crystal; symmetry; functional; largest site-resolved magnetic moment [μB]; saturation magnetic polarisation Js [T]; lowest energy among non-FM spin configurations, referenced to FM [meV per magnetic atom]
Co2O(PO4); C2/c, no. 15; r2SCAN+U; 2.93; 0.00; -112